Task: estimate the GAM result for TaP2 [P-1].
Answer: atomic volume 15 Å3/atom

Q: What does hybrid DFT (HSE06) give for cubic Ti₇Ge [Pm-3, no. 200] (lattice parameters set to V₇Ge values)?
A: The density of states within about 0.2 eV of the Fermi energy is 0.928 states/eV per atom.

Task: estimate the DFT (r2SCAN) result for MgScPt [I4mm].
Answer: atomic volume 19 Å3/atom

Q: What does DFT (r2SCAN) give for Hg4STe3 [Cm]?
A: The highest Gamma-point phonon wavenumber of the calculated cell is 221.3 cm⁻¹.

Q: What does DFT (PBEsol) give for orthorhombic Au₂CdGeSe₂Te₂ [Fmm2, no. 42] (remark: without LO-TO splitting)?
A: The top zone-centre optical mode is 221 cm⁻¹.

Task: estimate the hybrid DFT (HSE06) result for cubic ordered Mg₀.₇₅Hg₀.₂₅S [P-43m, no. 215] (uniaxially strained by -0.75% along [001]).
Answer: theoretical electronic band gap 2.9 eV

Q: What does PET-OMat-S (machine-learned potential) give for trigonal TaPd₂P₂ [P-3m1, no. 164]?
A: The atomic volume is 16 Å3/atom.

Q: What does vdW-DF-cx give for La2PdIrMg4 [Amm2] (remark: doubtful: it includes the strain energy of another functional's geometry)?
A: The E_f is -0.5 eV per atom.

Task: estimate the BEEF-vdW result for hexagonal-diamond germanium.
Answer: lowest optical-branch frequency at the BZ center (negative for an imaginary mode) 63.56 cm⁻¹

Experiment gives LaNbO4 (C2/c) a refractive index of 2.087 (at 589 nm, least principal value).
Q: What does DFT (PBEsol) give for LaNbO4 [C2/m]?
A: The lowest optical-branch frequency at the BZ center (negative for an imaginary mode) is -120.1 cm⁻¹, the mean high-frequency relative permittivity is 4.490 and the direction-averaged n(0) is 2.119.

Task: estimate the r2SCAN+D3(BJ) result for monoclinic ordered In₀.₅Al₀.₅Cl₃ [C2, no. 5] (+0.5% biaxial strain parallel to (001)).
Answer: lowest optical-branch frequency at the BZ center (negative for an imaginary mode) 83.77 cm⁻¹

Q: What does hybrid DFT (HSE06) give for rhombohedral Sc₂SbTe [R-3m, no. 166]?
A: The elastic constant C13 is 49.87 GPa, the elastic constant C33 is 104.0 GPa, the elastic constant C44 is 55.45 GPa, the isotropic Poisson ratio (VRH) is 0.254, the longitudinal sound velocity vl (polycrystalline) is 4.699 km s⁻¹ and the aggregate shear-wave velocity VS is 2.699 km s⁻¹.

Task: estimate the DFT (PBEsol) result for tetragonal Mg₂YFe₂ [I4/mmm, no. 139] (remark: without LO-TO splitting).
Answer: top zone-centre optical mode 347 cm⁻¹

Task: estimate the hybrid DFT (HSE06) result for rhombohedral NiPtBr₆ [R-3, no. 148] (remark: not the ground state).
Answer: elastic constant C44 23.72 GPa, highest spin magnetic moment among all atomic sites 1.634 μ_B, isotropic Poisson ratio (VRH) 0.254, longitudinal sound velocity vl (polycrystalline) 3.169 km s⁻¹, aggregate shear-wave velocity VS 1.819 km s⁻¹ and Debye temperature from elastic constants 205.2 K

Q: What does SOGGA give for monoclinic ordered Sr₂.₅Ca₀.₅Ag₂Zn [C2/m, no. 12]?
A: The theoretical electronic band gap is 0.0 eV.

Task: estimate the DFT (PBEsol) result for rhombohedral PbRhCl₆ [R-3m, no. 166].
Answer: mean NN distance 2.372 angstrom and lattice parameter c 6.904 angstrom